DFT results

Compound	Case	Method	Remark	(+2/0) charge transition level above the VBM of amorphous Al$_2$O$_3$ [eV]
defect complex V_O + 2 H near the heterointerface of an amorphous Al$_2$O$_3$ film on amorphous SiO$_2$	z = 1.7 Å into amorphous SiO$_2$, with z = 0 at interface 1	HSE06	one site in one model; this method missed its lab check	3.73